DFT results

DFT (PBEsol) gives Cu16HoBa7O16 [No. 121] an atomic volume of 15.6 Å³/atom.